Simulation summary

formula & space group & system & functional & remark & ⁹¹Zr Fermi contact term A$_{iso}$ [MHz] \\
\hline
monoclinic ZrO$_2$ & - & C-Y pair (CO–YZr), charge 0, spin 1/2, on the O site with 3 Zr at a mean 2.09 Å, about C1 symmetry, nucleus: Zr with 7 O at 2.04 to 2.28 Å, 3.17 Å from the atom with the most spin & r2SCAN on HSE06 geometries & the isotropic part is numerically unsure by about 3 MHz; the isotropic part lacks core polarization; in a test radical the isotropic part was over 25% off the all-electron value & -14.7 \\
HfZrO4 & Pc & W on Hf's site next to a vacancy of Zr, polar orthorhombic phase, Hf and Zr in alternate (001) planes, charge -1, spin 1/2, about C1 symmetry, nucleus: Zr with 7 O at 2.00 to 2.29 Å, 2.13 Å from the atom with the most spin & r2SCAN on HSE06 geometries & this charge is never the stable one; the isotropic part is numerically unsure by about 3 MHz; the isotropic part lacks core polarization; in a test radical the isotropic part was over 25% off the all-electron value & 9.65 \\